formula  symmetry  functional  formation energy [eV/atom]  experimental value
Y₂NbRu₃  P4/mmm, No. 123  DFT (r2SCAN)  -0.4  -
BaThO₃  Pnma, No. 62  DFT (r2SCAN)  -3.6  -
Bi2O3  Iba2  r2SCAN+rVV10  -1.3  Bi2O3 (P21/c): formation enthalpy -577 kJ/mol (298 K)
Cs₂BrClF₂  P4/mmm, No. 123  DFT (r2SCAN)  -2.0  -
TeO₂  P2₁/c, No. 14  rev-vdW-DF2  -1.1  TeO2 (P41212): formation enthalpy -77.75 kcal/mol (298 K)
Na₂LaPdBi₄  P4/nmm, No. 129  r2SCAN+rVV10  -0.6  -
AuSbTe₃  R3m, No. 160  optB86b-vdW  0.0  -
ThCuPO  P4/nmm, No. 129  DFT (r2SCAN)  -2.2  -